Simulation summary

Task: estimate the optB88-vdW//rev-vdW-DF2 result for the aluminum acetylacetonate species Al(acac)(CH₃) on Rh(100) (acac: acetylacetonate) (remark: the same calculation in rev-vdW-DF2 missed its lab check).
Answer: formation energy referenced to solid Al and gas-phase CH₄, H₂O and H₂ 1.10 eV

Q: What does r2SCAN give for interstitial Cl near the a-Al₂O₃/a-InGa₃Zn₂O₈ interface (1.3 Å into the amorphous InGa3Zn2O8 from interface 2, bonded to 1 Ga + 1 In + 1 Zn at charge +1, bonded to 1 Ga + 1 Zn at charge -1, Fermi level at the VBM of amorphous InGa3Zn2O8, against Cl2 molecules) (remark: one site in one model; includes a wider rearrangement of the stack; the defect moves or rebonds away from this site; not converged with the cell's size; not checked against measurements)?
A: The formation energy of the defect with charge q = +1 is 0.02 eV.

Q: What does rev-vdW-DF2 give for CH₂NH₂ surface species on a Ni₂Al₃(101̄1) slab with aluminum termination (remark: this method missed its lab check)?
A: The formation energy relative to CH₄(g), NH₃(g) and H₂(g) is -0.31 eV.

Q: What does r²SCAN+rVV10//rev-vdW-DF2 give for H(ads) on Ir(111) with an existing CN coverage of 6.2 nm⁻² (1.61 nm² cell) (remark: the same calculation in rev-vdW-DF2 missed its lab check on clean surfaces; the search may have missed a lower arrangement of the layer)?
A: The formation energy referenced to gas-phase H₂ is -0.24 eV.

Q: What does rev-vdW-DF2 give for Al(CH3CH(CH2)CH3)(iPr-amd) adsorbed on Al-terminated NiAl(100) (iPr-amd: N,N'-diisopropylacetamidinate) (remark: this method missed its lab check)?
A: The formation energy referenced to solid Al and gas-phase CH₄, NH₃ and H₂ is 5.67 eV.

Task: estimate the r²SCAN+rVV10//rev-vdW-DF2 result for Zr(CH3O)(MeCp)(CH3) adsorbed on Al-terminated D023-ZrAl3(110) (remark: the same calculation in rev-vdW-DF2 missed its lab check).
Answer: formation energy referenced to solid Zr and gas-phase CH₄, H₂O and H₂ 4.42 eV

Task: estimate the optB88-vdW//rev-vdW-DF2 result for atomic H adsorbed on Si-terminated NiSi2(111) precovered with 15.6 Ni per nm² (1.15 nm² cell) (remark: the same calculation in rev-vdW-DF2 missed its lab check on clean surfaces).
Answer: formation energy referenced to gas-phase H₂ 0.06 eV and adsorption energy penalty vs. the clean surface (positive = weaker binding) 0.36 eV

Task: estimate the r²SCAN+rVV10//rev-vdW-DF2 result for atomic H adsorbed on Si-terminated TaSi2(10-12) precovered with 7.9 Br per nm² (1.53 nm² cell) (remark: the same calculation in rev-vdW-DF2 missed its lab check on clean surfaces; the surface itself rearranges; the layer has a lower arrangement that the search missed; may include a further rebuilding of the surface).
Answer: formation energy referenced to gas-phase H₂ -0.33 eV and adsorption energy penalty vs. the clean surface (positive = weaker binding) 0.13 eV

Q: What does r²SCAN+rVV10//rev-vdW-DF2 give for the NiCl adsorbate on the Ni/Si-terminated NiSi(111) slab with a pre-existing Si adlayer of 2.6 atoms nm⁻² (1.16 nm² cell) (remark: the same calculation in rev-vdW-DF2 missed its lab check on clean surfaces)?
A: The ΔEf (vs. Ni(s), HCl(g), H₂(g)) is -1.64 eV and the adsorption energy penalty vs. the clean surface (positive = weaker binding) is 0.41 eV.

Task: estimate the HISS result for a C vacancy near the interface of nitrided SiO2 on the polar faces of 4H-SiC (3.2 Å into the 4H-SiC from interface 2, the C face, (000-1), of 4H-SiC against nitrided SiO2, at a site bonded to 4 Si, Fermi level at the VBM of 4H-SiC, against graphite) (remark: one site in one model; includes a wider rearrangement of the stack; the carrier is trapped on other atoms nearby; involves a charge that breaks a bond of the interface's own; not checked against measurements).
Answer: formation energy of the defect with charge q = +1 2.13 eV and formation energy of the defect with charge q = 0 3.81 eV

Q: What does r2SCAN give for oxygen vacancy near the a-La₂O₃/a-HfO₂ interface (4.5 Å into the amorphous La2O3 from interface 2, at a site bonded to 4 La, Fermi level at the VBM of amorphous La2O3, against O2 molecules) (remark: one site in one model; a lower electronic state wasn't relaxed; not checked against measurements)?
A: The formation energy of the defect with charge q = 0 is 6.87 eV.

Task: estimate the rev-vdW-DF2 result for SiH₂Cl adsorbed on a silicon-terminated CoSi₂(111) slab precovered with 5.4 cobalt atoms per nm² (1.12 nm² cell) (remark: this method missed its lab check on clean surfaces).
Answer: formation energy relative to SiH₄(g), HCl(g) and H₂(g) -3.21 eV and adsorption energy penalty vs. the clean surface (positive = weaker binding) -1.46 eV

Q: What does RPBE//rev-vdW-DF2 give for OH adsorbed on CO-precovered Mo(110) with 10.7 CO per nm² (1.12 nm² cell) (remark: the same calculation in rev-vdW-DF2 missed its lab check on clean surfaces)?
A: The E_form using H₂O gas and H₂ gas as references is -0.04 eV and the adsorption energy penalty vs. the clean surface (positive = weaker binding) is 0.84 eV.

Q: What does rev-vdW-DF2 give for Rh(CH2CHCH2)(CH2CHCH) adsorbed on Al/Rh-terminated RhAl(110) precovered with 11.9 Al per nm² (1.01 nm² cell) (remark: this method missed its lab check on clean surfaces)?
A: The ΔEf (vs. Rh(s), CH₄(g), H₂(g)) is 4.76 eV and the adsorption energy penalty vs. the clean surface (positive = weaker binding) is -0.28 eV.

Q: What does r2SCAN give for interstitial O near the interface of SiO2 on Si3N4 (5.8 Å into the amorphous SiO2 from interface 1, bonded to 1 O + 1 Si at charge 0, bonded to 2 Si at charge -2, Fermi level at the VBM of amorphous Si3N4, against O2 molecules) (remark: one site in one model; not checked against measurements)?
A: The formation energy of the defect with charge q = 0 is 1.68 eV.

Task: estimate the HSE06 result for H_i in the interfacial region of GeO₂ on Ge(110) (4.8 Å into the amorphous GeO2 from interface 2, bonded to 1 O at charge +1, bonded to 1 O at charge -1, Fermi level at the VBM of Ge, against H2 molecules) (remark: one site in one model; its depth differs with its charge; not checked against measurements).
Answer: formation energy of the defect with charge q = +1 -0.11 eV

Q: What does RPBE//rev-vdW-DF2 give for H* on Al-terminated RuAl(100) with N(CH₃)₂* preadsorbed at a coverage of 3.7 nm⁻² (1.07 nm² cell) (remark: the same calculation in rev-vdW-DF2 missed its lab check on clean surfaces; the layer has a lower arrangement that the search missed)?
A: The formation energy referenced to gas-phase H₂ is -0.06 eV and the adsorption energy penalty vs. the clean surface (positive = weaker binding) is 0.10 eV.

Q: What does DD-PBE0 give for substitutional F on the O site in amorphous Ga-Zn-O (Ga:Zn = 5:1) (at an O site originally bonded to Ga at 1.84 Å, Ga at 1.88 Å, Ga at 1.90 Å, Fermi level at the conduction band minimum, against ½F2 and ½O2) (remark: a learned potential made the glass; not checked against measurements; one site in one model)?
A: The formation energy at charge +1 is 0.79 eV.

Task: estimate the HISS result for H_i near the interfaces of HfO₂ with a SiO₂ interlayer on Si(001) (1.4 Å into the amorphous SiO2 from interface 1, the upper (001) face of Si against SiO2, bonded to 2 Si at charge +1, bonded to 1 Si at charge -1, Fermi level at the VBM of Si, against H2 molecules) (remark: one site in one model; its rebonding leaves an atom further out short of a bond; not checked against measurements).
Answer: formation energy of the defect with charge q = 0 1.10 eV and formation energy of the defect with charge q = -1 2.24 eV

Q: What does r2SCAN give for O_i near the SiO₂/Si₀.₅Ge₀.₅(001) interface, Si₀.₅Ge₀.₅ coherently strained to Si (0.9 Å into the Si0.5Ge0.5 from interface 2, bonded to 1 Ge + 1 Si at charge 0, bonded to 2 Si at charge -2, Fermi level at the VBM of Si0.5Ge0.5, against O2 molecules) (remark: one site in one model; not checked against measurements)?
A: The formation energy of the defect with charge q = 0 is -3.34 eV.

Q: What does HISS give for interstitial C near the interface of Al2O3 on 4H-SiC(0001) (4.4 Å into the amorphous Al2O3 from interface 2, the C face, (000-1), of 4H-SiC against Al2O3, bonded to 1 Al + 2 O at charge +2, bonded to 3 Al + 1 O at charge -2, Fermi level at the VBM of 4H-SiC, against graphite) (remark: one site in one model; includes a wider rearrangement of the stack; not checked against measurements)?
A: The formation energy of the defect with charge q = +2 is 0.60 eV, the formation energy of the defect with charge q = 0 is 4.25 eV and the formation energy of the defect with charge q = -1 is 6.40 eV.

Q: What does rev-vdW-DF2 give for COOH adsorbed on CH₂CHCHCH₂-precovered Ru(0001) with 2.0 CH₂CHCHCH₂ per nm² (1.02 nm² cell) (remark: this method missed its lab check on clean surfaces)?
A: The formation energy relative to H₂O(g), CH₄(g) and H₂(g) is 0.84 eV and the adsorption energy penalty vs. the clean surface (positive = weaker binding) is -0.18 eV.

Task: estimate the HISS result for a Si vacancy near the interface of Al2O3 on Si(001) (4.6 Å into the Si from interface 2, the lower (001) face of Si against Al2O3, at a site bonded to 4 Si, Fermi level at the VBM of Si, against Si) (remark: one site in one model; not converged with the cell's size; not checked against measurements).
Answer: formation energy of the defect with charge q = -3 8.27 eV

Task: estimate the RPBE//rev-vdW-DF2 result for CH on MnP-type RhSi(011) (axes b < a < c), Si termination, precovered with 12.6 Si per nm² (1.58 nm² cell) (remark: the same calculation in rev-vdW-DF2 missed its lab check on clean surfaces; the search may have missed a lower arrangement of the layer).
Answer: E_form using CH₄ gas and H₂ gas as references 0.56 eV and adsorption energy penalty vs. the clean surface (positive = weaker binding) -1.73 eV

Task: estimate the HSE06 result for interstitial Cl in a-InGaZnO₄ cooled at a rate of 3 K ps⁻¹ (at a site where it rests at charge -1 as a chloride ion, with Cl bonded to Ga at 2.41 Å, Zn at 2.42 Å, Fermi level at the conduction band minimum, against ½Cl2) (remark: a learned potential made the glass; not checked against measurements; one site in one model; includes a lasting rearrangement of the glass).
Answer: formation energy at charge -1 -0.92 eV

Task: estimate the RPBE//rev-vdW-DF2 result for Co(tmeda)(C2H4)Cl adsorbed on Co(0001) (tmeda: tetramethylethylenediamine) (remark: the same calculation in rev-vdW-DF2 missed its lab check; a bond is so stretched that an adsorbate may be little more than its pieces; some starts fell apart, so it may be short-lived).
Answer: ΔEf (vs. Co(s), CH₄(g), NH₃(g), HCl(g), H₂(g)) 9.95 eV

Q: What does rev-vdW-DF2 give for SiHCl2 adsorbed on Si-terminated tetragonal MoSi2(112) precovered with 5.6 I per nm² (1.24 nm² cell) (remark: this method missed its lab check on clean surfaces; the surface itself rearranges; the layer rearranges into a higher form than its reference, and a lower one may exist; the search may have missed a lower arrangement of the layer)?
A: The formation energy relative to HCl(g), SiH₄(g) and H₂(g) is -1.55 eV.

Task: estimate the HISS result for interstitial O near the interface of amorphous HfO2 on amorphous InGa3Zn2O8 (3.4 Å into the amorphous HfO2 from interface 2, bonded to 2 Hf + 1 O at charge +2, bonded to 3 Hf at charge -2, Fermi level at the VBM of amorphous InGa3Zn2O8, against O2 molecules) (remark: one site in one model; includes a wider rearrangement of the stack; not converged with the cell's size; not checked against measurements).
Answer: formation energy of the defect with charge q = +1 -1.29 eV

Q: What does HSE06 give for O_i in a-In-Zn-O (In:Zn = 1:1) (at a site where it rests at charge 0 as a peroxide ion, with O bonded to Zn at 1.99 Å, In at 2.13 Å, Zn at 2.46 Å, and O bonded to Zn at 1.94 Å, In at 2.42 Å, Fermi level at the conduction band minimum, against ½O2) (remark: a learned potential made the glass; not checked against measurements, and a related check on crystals missed; a single hole may be bound too weakly; one site in one model; a lower form of another sort isn't counted)?
A: The formation energy at charge -1 is 0.50 eV.

Task: estimate the r2SCAN result for interstitial H near the interface of pseudomorphic Al0.25Ga0.75As on GaAs(001) (7.0 Å into the GaAs from interface 2, bonded to 1 As + 1 Ga at charge +1, bonded to 1 Ga at charge -1, Fermi level at the VBM of GaAs, against H2 molecules) (remark: one site in one model; its depth differs with its charge; not checked against measurements).
Answer: formation energy of the defect with charge q = -1 2.17 eV

Q: What does r2SCAN give for interstitial H near the a-HfO₂/a-In₂O₃ interface (2.1 Å into the amorphous HfO2 from interface 1, bonded to 1 O at charge +1, bonded to 2 Hf + 1 In at charge -1, Fermi level at the VBM of amorphous In2O3, against H2 molecules) (remark: one site in one model; not checked against measurements)?
A: The formation energy of the defect with charge q = +1 is -2.49 eV.

Task: estimate the rev-vdW-DF2 result for SiHI₂ adsorbate on the Co/Si-terminated CoSi(100) surface carrying 1.9 C2H5C5H4 per nm² (1.56 nm² cell) (remark: this method missed its lab check on clean surfaces).
Answer: formation energy relative to HI(g), SiH₄(g) and H₂(g) -3.47 eV